HSE06 hybrid DFT gives CdInGeAsSeCl$_{2}$ in P$\bar{3}$m1 a calculated E$_{gap}$ of 1.68 eV.
r2SCAN meta-GGA predicts that Sr$_{3}$Mg$_{3}$Pt$_{5}$TiO$_{18}$ in C2 has a theoretical density of 6.53 g/cc, a decomposition energy ΔE$_{d}$ (compound minus competing phases) of 17 meV per atom and a cohesive energy of 5.08 eV/atom.
Boltzmann equation in PET-OMat, on a structure that the potential relaxed and DFT didn't predicts that ThV2O6 in C2/m (temperature: 300) has an average lattice thermal conductivity at 300 K from the Boltzmann transport equation with a machine-learned potential of 5.31 W/(m K), a largest principal value of the lattice thermal conductivity tensor at 300 K (machine learning interatomic potential, phonon BTE) of 6.13 W/(m K), a lowest directional lattice thermal conductivity at 300 K from the Boltzmann transport equation with a machine-learning interatomic potential of 3.98 W/(m K), a lattice thermal conductivity anisotropy ratio κ$_{max}$/κ$_{min}$ at 300 K (BTE, machine-learned potential) of 1.54, an average isotopically pure lattice thermal conductivity at 300 K (BTE, machine-learning potential) of 5.31 W/(m K) and a mean ratio of phonon linewidth to phonon frequency at 300 K from the Boltzmann equation with MLIP force constants of 3.09 %.
r2SCAN meta-GGA gives Sc$_{2}$HfTaCN$_{3}$ in P4mm a magnetization M of 0.00 μB per atom.